Simulation summary

Task: estimate the r²SCAN result for ordered In0.5Al0.5As0.25Sb0.75(010) surface [P1] (4.4 Å film).
Answer: surface energy 0.4 J/m²

Task: estimate the r²SCAN result for Ag3Al7(110) surface [C2/m] (5.8 Å film).
Answer: surface energy 0.8 J/m²